Calculated properties

## ZrC5H5Br3 [P-1, No. 2]
r2SCAN+SOC results
spin-orbit-induced spin splitting in the valence band: 0.00 meV
spin-splitting coefficient αVB: 0.00 eV Å
conduction-band spin splitting: 0.00 meV
spin-splitting strength α in the conduction band: 0.00 eV Å

## KSr2TaO5 [Immm, No. 71]
r2SCAN+SOC results
spin-orbit-induced spin splitting in the valence band: 0.00 meV
spin-splitting coefficient αVB: 0.00 eV Å
conduction-band spin splitting: 0.00 meV
spin-splitting strength α in the conduction band: 0.00 eV Å

## Cs4CdSb2Cl12 [R-3m, No. 166]
r2SCAN+SOC results
spin-orbit-induced spin splitting in the valence band: 0.00 meV
spin-splitting coefficient αVB: 0.00 eV Å
conduction-band spin splitting: 0.00 meV
spin-splitting strength α in the conduction band: 0.00 eV Å

## Sr3MoN4 [Pmn21, No. 31]
r2SCAN+SOC results
spin-orbit-induced spin splitting in the valence band: 0.00 meV
conduction-band spin splitting: 2 meV

## LuBi3O4Cl4 [Amm2, No. 38]
r2SCAN+SOC results
spin-orbit-induced spin splitting in the valence band: 10 meV
spin-splitting coefficient αVB: 0.30 eV Å
conduction-band spin splitting: 25 meV
spin-splitting strength α in the conduction band: 0.50 eV Å

## KInGa2I4 [P2/m]
r2SCAN+SOC results
spin-orbit-induced spin splitting in the valence band: 0.00 meV
spin-splitting coefficient αVB: 0.00 eV Å
conduction-band spin splitting: 0.00 meV
spin-splitting strength α in the conduction band: 0.00 eV Å

## C12H26S2 [P-1]
r2SCAN+SOC results
spin-orbit-induced spin splitting in the valence band: 0.00 meV
spin-splitting coefficient αVB: 0.00 eV Å
conduction-band spin splitting: 0.00 meV
spin-splitting strength α in the conduction band: 0.00 eV Å

## Fr2TlInF6 [Fm-3m, No. 225]
r2SCAN+SOC results
spin-orbit-induced spin splitting in the valence band: 0.00 meV
spin-splitting coefficient αVB: 0.00 eV Å
conduction-band spin splitting: 0.00 meV
spin-splitting strength α in the conduction band: 0.00 eV Å

## C38H34Br2P2Pd [P-1, No. 2]
r2SCAN+SOC results
spin-orbit-induced spin splitting in the valence band: 0.00 meV
spin-splitting coefficient αVB: 0.00 eV Å
conduction-band spin splitting: 0.00 meV
spin-splitting strength α in the conduction band: 0.00 eV Å

## CuGa2Te3I [Cm]
r2SCAN+SOC results
spin-orbit-induced spin splitting in the valence band: 9 meV
spin-splitting coefficient αVB: 0.24 eV Å
conduction-band spin splitting: 25 meV

## Mg3Ga2Se6 [R3, No. 146]
r2SCAN+SOC results
spin-orbit-induced spin splitting in the valence band: 28 meV
conduction-band spin splitting: 0.00 meV

## Sb3AsSe6 [P21/m]
r2SCAN+SOC results
spin-orbit-induced spin splitting in the valence band: 0.00 meV
spin-splitting coefficient αVB: 0.00 eV Å
conduction-band spin splitting: 0.00 meV
spin-splitting strength α in the conduction band: 0.00 eV Å

## Re3Se4Br [P21/c, No. 14]
r2SCAN+SOC results
spin-orbit-induced spin splitting in the valence band: 0.00 meV
spin-splitting coefficient αVB: 0.00 eV Å
conduction-band spin splitting: 0.00 meV
spin-splitting strength α in the conduction band: 0.00 eV Å

## SrSbS2I [P21/m, No. 11]
r2SCAN+SOC results
spin-orbit-induced spin splitting in the valence band: 0.00 meV
spin-splitting coefficient αVB: 0.00 eV Å
conduction-band spin splitting: 0.00 meV
spin-splitting strength α in the conduction band: 0.00 eV Å

## TlCd2PaO6 [R3, No. 146]
r2SCAN+SOC results
spin-orbit-induced spin splitting in the valence band: 47 meV
spin-splitting coefficient αVB: 0.29 eV Å
conduction-band spin splitting: 0.00 meV

## Ba4PtO6 [R-3c]
r2SCAN+SOC results
spin-orbit-induced spin splitting in the valence band: 0.00 meV
spin-splitting coefficient αVB: 0.00 eV Å
conduction-band spin splitting: 0.00 meV
spin-splitting strength α in the conduction band: 0.00 eV Å